Calculated properties

formula, space group, case, experiment, functional, remark, formation energy [eV per atom]
Au3Zn8, C2/m, -, -, PBEsol, -, -0.2
SrPbCu4O6, C2/m, -, -, MACE-MPA-0 (machine-learned potential), -, -1.1
La2PdAl6, P-3m1, -, -, PBEsol, -, -0.5
BaAgF5, P-1, -, -, AM05, doubtful: it includes the strain energy of another functional's geometry, -2.3
Cu4CdHgSn2Te8, Amm2, -, -, LDA, doubtful: it includes the strain energy of another functional's geometry, -0.1
Zr3V3C, Fd-3m, -, -, r²SCAN-L, doubtful: it includes the strain energy of another functional's geometry, -0.2
Ag3AlGa2S6, P31m, -, -, TPSS, -, -0.5
Sc2CF2, P-3m1, "ultrathin sheet, layer count 1", -, vdW-DF3-opt1, -, -2.6
AgAsO3, C2/m, -, -, PBEsol+D3(BJ), doubtful: it includes the strain energy of another functional's geometry, -0.9
YRu2CP, Cmcm, -, -, r²SCAN+SOC, doubtful: it includes the strain energy of another functional's geometry, -0.8
MgHg2Zn3Te6, Cm, -, -, rSCAN, doubtful: it includes the strain energy of another functional's geometry, -0.5
KBa2BiO5, Immm, -, -, r2SCAN, -, -2.0
CsRbSr2Cl6, Cmmm, -, -, mBEEF, -, -2.6
In3GaSb4, Pm-3m, -, -, r2SCAN, -, 0.0
ZrMnPt2, I4/mmm, -, -, HSE06, doubtful: it includes the strain energy of another functional's geometry, -1.0
L12 ZrPt3, Pm-3m, -, ZrPt3 (P63/mmc): formation enthalpy -552 kJ/mol (298 K), r2SCAN, -, -1.1
MgRuCoSi, F-43m, -, -, r²SCAN+rVV10, doubtful: it includes the strain energy of another functional's geometry, -0.3
CoV2S4, C2/m, -, -, HSE06, -, -0.9
CaNiGa2, Cmcm, -, -, LDA, doubtful: it includes the strain energy of another functional's geometry, -0.6
VCo8, I4/mmm, -, -, MACE-MPA-0 (machine-learned potential), -, 0.0
Cs2IrCl4I2, I4/mmm, -, -, MACE-MPA-0 (machine-learned potential), doubtful: it relaxed to a cell whose proportions differ from the given one's by over 8%, -1.2
Hf3ZrSe6, R-3, -, -, r2SCAN, -, -1.5
TaWCr2, P4/mmm, -, -, HSE06, -, 0.4
ScCuSe2, C2/m, -, -, PET-OMAD-S (machine-learned potential), -, -1.1
Au7In6Sb2, P-3m1, -, -, PBEsol, -, -0.1
CsLiCu2Br4, I222, -, -, r²SCAN+D3(BJ), doubtful: it includes the strain energy of another functional's geometry, -1.2
Ru2Co2NiAl5, R-3m, -, -, PBEsol, -, -0.7
RuCo2Al, Fm-3m, -, -, HSE06, doubtful: it includes the strain energy of another functional's geometry, -0.4
CoI3, R-3, "ultrathin sheet, layer count 1", -, r2SCAN, doubtful: it includes the strain energy of another functional's geometry, -0.3
CdZn2Te3, Imm2, -, -, vdW-DF2, doubtful: it includes the strain energy of another functional's geometry, -0.4
Cu5PdIn2SnSb, Pm, -, -, r2SCAN, -, 0.0
Ti6CBi2, I4/mmm, -, -, SOGGA, doubtful: it includes the strain energy of another functional's geometry, -0.4